Calculated properties

PET-OMat-S (machine-learned potential) gives SnSi4C (Imm2, #44) (external pressure of 12 GPa) (remark: without LO-TO splitting) a maximum zone-center phonon frequency (no LO-TO splitting) of 630 cm⁻¹.